Computed values

Within WC, CoZn (10-10) (P63/mmc, hexagonal) (9.0 Å thick layer) (remark: doubtful: it includes the strain energy of another functional's geometry) is found to have a surface energy γ of 1.78 J m⁻². Neutral H in an interstitial position in tetragonal rutile SnO2 (supercell of 24 atoms) was studied in DFT (PBE), where its maximum change in position of a host atom equals 0.351 Å.